Simulation summary

| compound | symmetry | system | theory | remark | surface energy [J/m2] |
|---|---|---|---|---|---|
| Bi2O3 | P-421c | (110) surface | r2SCAN+rVV10 | - | 0.6 |
| CdZnAs$_{4}$ | P2$_{1}$/c | (100) face | r2SCAN+rVV10 | - | 0.5 |
| Sr3Mg6Sn2Si3 | P63/m | (11-22) surface | DFT-r2SCAN | perhaps lowered by a distortion | 0.8 |
| KMg$_{2}$BiSe | P2/m | (100) face | r2SCAN+rVV10 | - | 0.5 |
| MgB$_{2}$O$_{4}$ | I$\bar{4}$ | (211) face | DFT-r2SCAN | may be polar | 1.2 |
| Zn$_{3}$BeSi$_{2}$O$_{8}$ | C2 | (011) face | DFT-r2SCAN | - | 0.9 |
| ScFe$_{3}$Co$_{4}$ | Im$\bar{3}$m | (321) face | DFT-r2SCAN | - | 2.5 |
| TiRhBi | F-43m | (311) surface | DFT-r2SCAN | may be polar | 1.5 |
| LaWB4 | Cmmm | (130) surface | DFT-r2SCAN | - | 2.1 |
| Bi$_{2}$Sb | I4/mmm | (310) face | r2SCAN+rVV10 | - | 0.4 |
| TaNb$_{6}$Al | I4/mmm | (301) face | DFT-r2SCAN | - | 2.5 |
| Hf$_{4}$GeN$_{3}$ | P6$_{3}$/mmc | (10$\bar{1}$0) face | r2SCAN+rVV10 | - | 2.2 |
| HfTaZnGa$_{4}$Ge | P2 | (001) face | DFT-r2SCAN | - | 1.3 |
| Zn$_{3}$SbTe$_{2}$ | P3m1 | (01$\bar{1}$2) face | r2SCAN+rVV10 | - | 0.4 |
| YGe$_{2}$Si$_{6}$O | R$\bar{3}$m | (0001) face | DFT-r2SCAN | - | 1.1 |
| Pd$_{2}$GeAs | Pmn2$_{1}$ | (001) face | DFT-r2SCAN | - | 0.8 |
| CrH$_{2}$ | R$\bar{3}$m | (0001) face | r2SCAN+rVV10 | - | 0.5 |
| InBi | P4/mmm | (211) face | DFT-PBEsol | - | 0.4 |
| ReTc$_{2}$Si | P4/mmm | (001) face | DFT-r2SCAN | - | 2.5 |
| NiV2O6 | P-1 | (010) surface | r2SCAN+U | - | 0.5 |
| MgZnCl$_{4}$ | P2$_{1}$/c | (011) face | DFT-r2SCAN | - | 0.1 |
| Ti$_{2}$SnO$_{6}$ | P321 | (10$\bar{1}$1) face | DFT-r2SCAN | - | 1.2 |
| KBe$_{4}$As$_{3}$ | P4/mmm | (103) face | DFT-r2SCAN | - | 0.4 |
| Hg9Al2Ge4F24 | P-3 | (10-11) surface | r2SCAN+rVV10 | - | 0.4 |
| double perovskite Ba$_{2}$ErRuO$_{6}$ | - | (100) face | DFT-r2SCAN | may be polar | 1.2 |
| LaSiTe$_{3}$ | R$\bar{3}$ | (0001) face | DFT-r2SCAN | - | 0.0 |
| Hg$_{2}$MoO$_{4}$ | C2/c | (31$\bar{1}$) face | DFT-r2SCAN | - | 0.2 |
| YbCo$_{2}$Al$_{9}$ | P6/mmm | (11$\bar{2}$0) face, spin polarisation off | DFT-r2SCAN | - | 1.5 |
| GdBiFe$_{2}$O$_{6}$ | Pmc2$_{1}$ | (100) face | DFT-r2SCAN | may be polar | 1.1 |
| InSnBi | P63/mmc | (0001) surface | r2SCAN+rVV10 | - | 0.5 |
| LaSeS | P4bm | (110) face | DFT-r2SCAN | - | 0.5 |
| WOF$_{4}$ | I4 | (110) face | DFT-r2SCAN | - | 0.0 |